Calculated properties

Within DD-RSH-CAM, Br on F's site in CaF2 (space group Fm-3m) (remark: this charge state isn't settled) is found to have a distance from the Br atom to its nearest neighbour, Ca (charge -1) of 2.67 Å, a displacement of the Br atom from the lattice site (charge -1) of 0.27 Å, a distance from the Br atom to its nearest neighbour, Ca (charge -2) of 2.67 Å and a displacement of the Br atom from the lattice site (charge -2) of 0.36 Å.